First-principles data

atomic O on the (0001) facet of Ru precovered with 3.1 N,N′-dimethylacetamidinate ligands per square nanometre, 1.59 nm² cell, Me-amd: N,N'-dimethylacetamidinate by rev-vdW-DF2 => shortest O–Ru bond length between adsorbate and surface 2.00 angstrom